Computed values

Q: What does LDA give for Ca3CoO6 (C2/m)?
A: The density of states within about 0.2 eV of the Fermi level is 0.635 states/eV per atom, the spin polarisation near the Fermi level is -97.73 % and the largest spin moment on one atom is 1.380 μB.

Task: estimate the GGA-PBEsol result for monoclinic Y₂Cu₂Sn (P2/m).
Answer: density of states within about 0.4 eV of the Fermi level 0.664 states/eV per atom

Task: estimate the LDA result for orthorhombic AgAl₃ (Pmmn).
Answer: volume 15.8 Å³ per atom

Task: estimate the PBEsol+D3 result for rhombohedral ZnInAsSe (R3m).
Answer: volume 25.3 Å³ per atom

Task: estimate the GGA-PBEsol result for tetragonal MgTiZn (P4/nmm) (at the lattice parameters of MgHfZn).
Answer: density of states within about 0.2 eV of the Fermi level 0.723 states/eV per atom, Drude plasma energy (mean over directions) 3.617 eV, Drude plasma energy (in the basal plane) 4.079 eV, Drude plasma energy (along c) 2.444 eV, resistivity times mean free path, ρλ (mean over directions) 15.20 10⁻¹⁶ Ω m² and resistivity times mean free path, ρλ (in the basal plane) 12.11 10⁻¹⁶ Ω m²

Task: estimate the LDA result for Ni3Sb (Pm-3m).
Answer: density of states within about 0.2 eV of the Fermi level 0.850 states/eV per atom, mean Fermi velocity 2.866 10⁵ m/s, Drude plasma energy (mean over directions) 4.311 eV and resistivity times mean free path, ρλ (mean over directions) 8.256 10⁻¹⁶ Ω m²

Q: What does PET-OMat-S (machine-learned potential) give for tetragonal ordered Mg₀.₅Cd₀.₂₅Hg₀.₂₅Se (I4̄2m)?
A: The volume is 28.6 Å³ per atom.

Q: What does GFN1-xTB (tight binding) give for trigonal SnSi₅C₆ (P3m1)?
A: The lowest optical phonon at the zone centre (negative if imaginary) is 81.20 cm⁻¹.

Task: estimate the HSE result for hexagonal Au₂SbTe (P6̄m2).
Answer: calculated band gap 0.00 eV

Task: estimate the r²SCAN result for orthorhombic TiW₂C₂ (Immm).
Answer: lowest optical phonon at the zone centre (negative if imaginary) 152.5 cm⁻¹

Task: estimate the HSE result for beta-cristobalite-type GeO₂ (I4̄2d) ([001] axis strained uniaxially by +2.4%).
Answer: lattice constant a 5.066 Å, lattice constant c 7.769 Å, density 3.485 g/cm³, mean distance to the nearest neighbour 1.738 Å, shortest distance from O to its first shell of neighbours 1.738 Å and longest distance from O to its first shell of neighbours 1.738 Å
As measured, unstrained GeO2 (tetragonal, P42/mnm) has a density of 6.239 g/cm³ (298 K).

Task: estimate the LDA result for MgZr2In (Fm-3m).
Answer: volume 20.6 Å³ per atom

Task: estimate the HSE result for tetragonal HfTi₂InB (P4/mmm).
Answer: density of states within about 0.2 eV of the Fermi level 0.471 states/eV per atom, shear modulus (Hill average) 104.8 GPa, Young's modulus (Hill average) 250.5 GPa, elastic constant C11 308.6 GPa, elastic constant C12 59.48 GPa and elastic constant C13 40.12 GPa

Q: What does r2SCAN+D3(BJ) give for rhombohedral C₅P₄ (R3c) (under 1.5 GPa)?
A: The lowest optical phonon at the zone centre (negative if imaginary) is 41.17 cm⁻¹.

Task: estimate the CHGNet 0.3.0 (machine-learned potential) result for tetragonal LaLuV₂O₈ (I4̄m2) (at the lattice parameters of LuInV₂O₈) (remark: without LO-TO splitting).
Answer: highest zone-center phonon frequency 924 cm⁻¹

Task: estimate the rVV10 result for tetragonal Nb₂Te (P4/nmm).
Answer: density of states within about 0.2 eV of the Fermi level 0.814 states/eV per atom

Q: What does r²SCAN give for TaRuCo (P63/mmc) (at 3 GPa)?
A: The lowest optical phonon at the zone centre (negative if imaginary) is 94.46 cm⁻¹.

Q: What does GGA-PBEsol give for 2H-YCuO₂ (P6₃/mmc) ([0001] axis strained uniaxially by -1.6%)?
A: The volume is 15.0 Å³ per atom.

Task: estimate the AK13 result for Ga3AlP3Sb (Amm2) (remark: doubtful).
Answer: mean electronic relative permittivity 8.731 and long-wavelength refractive index (mean over directions) 2.955

Q: What does LDA give for Sr2IrRuFe2Sn4 (C222) (remark: doubtful: it includes the strain energy of another functional's geometry)?
A: The formation energy is -0.19 eV per atom.

Task: estimate the HSE result for PdAgO2 (Pmmm) (-1% biaxial strain in the (001) plane).
Answer: volume 13.4 Å³ per atom

Q: What does LDA give for tetragonal Ru₂HfSi (P4/mmm)?
A: The volume is 14.1 Å³ per atom.

Q: What does vdW-DF give for orthorhombic ordered Ba₀.₅Sr₀.₅LaAu₄ (Immm) (remark: doubtful: it includes the strain energy of another functional's geometry)?
A: The energy of mixing from BaLaAu4 and SrLaAu4 in the P6/mmm structure is 2.688 meV/atom.

Q: What does r²SCAN give for orthorhombic Zr₂PtCuAl₄ (Amm2)?
A: The resistivity at 300 K is 48.2 μΩ cm.

Task: estimate the rVV10 result for tetragonal CoNi₂MgC (P4/mmm).
Answer: calculated band gap 0.00 eV

Q: What does GGA-PBEsol give for trigonal TiSi₂C₃ (P3m1) (remark: doubtful)?
A: The hole mass (harmonic mean over directions) is 0.810 m_e.

Q: What does HISS give for Pb3SnS4 (R-3m) (+2.4% biaxial strain in the (0001) plane)?
A: The calculated smallest direct gap is 0.747 eV, the energy relative to the unstrained cell is 8.344 meV/atom and the mean in-plane stress, positive in tension is 2.110 GPa.

Q: What does r²SCAN give for tetragonal Ta₂NbSb (P4₂/mmc)?
A: The volume is 18.3 Å³ per atom.

Task: estimate the GGA-PBEsol result for PtAg2Cu (Cmmm).
Answer: resistivity at 300 K 3.5 μΩ cm

Q: What does GGA-PBEsol give for orthorhombic ordered Ba₀.₅Sr₀.₅LaAg₄ (Immm)?
A: The bulk modulus is 47 GPa.

Q: What does MACE-MPA-0+D3(BJ) (machine-learned potential) give for monoclinic ordered LiZnAs₀.₇₅P₀.₂₅ (Cm)?
A: The shear modulus (Hill average) is 28.40 GPa, the Young's modulus (Hill average) is 75.23 GPa, the highest zone-centre vibration of the computed cell is 322.3 cm⁻¹, the energy of mixing from LiZnAs and LiZnP in the P63mc structure is 2.725 meV/atom, the Poisson's ratio (Hill average) is 0.325 and the longitudinal speed of sound in a polycrystal is 4.800 km/s.

Q: What does mBEEF give for orthorhombic LaTi₂Rh₂ (Fmmm)?
A: The calculated band gap is 0.00 eV.